Calculations on elpasolite InLiK₂F₆(111) surface with r2SCAN (remark: perhaps lowered by a distortion) yield a surface energy of 0.93 J/m2. With r2SCAN, we obtain for half-Heusler RhZrSb(111) surface (remark: may be polar) a surface energy of 1.87 J/m2. With r2SCAN, we obtain for SnKSb(112̄0) surface [P6₃mc] a surface energy of 0.45 J/m2. With AFQMC on cohesion (with the RPA's size correction), we obtain for AgSrSF [P4/nmm] a cohesive energy by AFQMC of 4.327 eV per atom and a share of the cohesive energy that comes from correlation of 33 %. With r2SCAN, we obtain for IrZr₄ [I4/m] a volume of 20.8 Å³/atom. With r2SCAN, we obtain for ZnPt₃Sm₄ [Pmm2] a bulk modulus of 90 GPa. Calculations on Ga₃CoTm(010) surface [Pnma] with r2SCAN yield a work function of 4.08 eV. Calculations on SrIn2P2 [P63/mmc] with r2SCAN+rVV10 yield a shear modulus of 38 GPa and a Young's modulus of 94.5 GPa. Calculations on MgTi2(PO4)3 [R-3c] with HSE06 yield a calculated band gap of 0.48 eV. With r2SCAN, we obtain for the (201) surface of Zr2Rh5Ga [Pbam] a work function of 4.48 eV. With a fit to the RPA's screening (on r2SCAN's bands), we obtain for Ag₃PS₄ [Pmn2₁] an inverse range of the screening of 1.29 Å⁻¹. With r2SCAN, we obtain for AuCu3-type YIn3 [Pm-3m] (no spin) an energy of formation of -0.53 eV/atom. With r2SCAN, we obtain for B2 GaCo a shear modulus of 93 GPa and a Young's modulus of 238 GPa. With anisotropic Eliashberg theory in r2SCAN, we obtain for SnNb₂C MAX phase [P6₃/mmc] a superconducting temperature by anisotropic Eliashberg theory in r2SCAN of 1.4 K. Measurements on SnNb2C (P63/mmc) find a superconducting temperature of 7.8 K. With derived from DFT (r2SCAN), we obtain for CuCsO₂ [Cmcm] a band gap of the r2SCAN run from which G0W0 starts of 1.35 eV. With r2SCAN, we obtain for V₅Ti [C2/m] a bulk modulus of 130 GPa. Calculations on Ta₂O₉Te₂(001) surface [P2₁/c] with r2SCAN yield a surface energy of 0.86 J/m2. Calculations on quadruple perovskite Fe₄Cu₃SrO₁₂(110) surface [Im3̄] with r2SCAN yield a surface energy of 0.98 J/m2. Calculations on CaP [P-62m] with r2SCAN yield a bulk modulus of 56 GPa. With r2SCAN+U, we obtain for NiSO₄ [Cmcm] a net moment of 0.00 μB/atom. Calculations on BaBe2P2 [I4/mmm] with r2SCAN yield a density of 3.99 g/cm³, an energy above competing phases of -163 meV/atom and a cohesive energy of 4.14 eV/atom. Calculations on Cu₂GeSeS₂ [Cmc2₁] (temperature: 1200) with PET-MAD, by classical dynamics yield a mean linear thermal expansion from 300 K to 1200 K in dynamics under a universal potential of 17.5 10⁻⁶/K. Calculations on V₃Mn₂O₈ [C2/m] with HSE06 yield a volume of 10.9 Å³/atom. Calculations on Hf₂La₂O₇ pyrochlore with HSE06 yield a calculated band gap of 5.95 eV. As measured, Hf2La2O7 (pyrochlore, Fd-3m) has an optical gap of 5.55 eV (film, indirect, annealed at 950 C, transmittance Tauc plot). Calculations on RhY₃ [Pnma] with r2SCAN yield a density of 5.63 g/cm³, an energy above competing phases of -7 meV/atom, a cohesive energy of 4.97 eV/atom and a states at Fermi level of 0.91 per eV per atom. With r2SCAN+rVV10, we obtain for NbTe₄(210) surface [P4/mcc] a surface energy of 0.31 J/m2. Calculations on ZnSc₂(021) surface [Cmcm] with r2SCAN yield a work function of 3.17 eV. With r2SCAN+U, we obtain for CoFe₃P₄O₁₆ [Pm] a volume of 11.4 Å³/atom. With HSE06+D3, we obtain for GaAg₂TlSe₄ [I4̄] a volume of 25.9 Å³/atom. With r2SCAN, we obtain for InScO₃ [R3̄] a volume of 12.2 Å³/atom. With r2SCAN+rVV10, we obtain for SiAs₄Se₈ [F4̄3m] a volume of 25.0 Å³/atom. With the RPA on formation and cohesion (on r2SCAN's orbitals), we obtain for rock-salt BaS [Fm-3m] a cohesive energy by the RPA of 4.70 eV per atom and a formation energy by the RPA of -2.44 eV per atom. When BaS (Fm-3m) is measured, the cohesive energy is 217.6 kcal/mol (experimental atomization energy per formula unit) and the formation enthalpy is -443.5 kJ/mol (NaCl type, 298 K).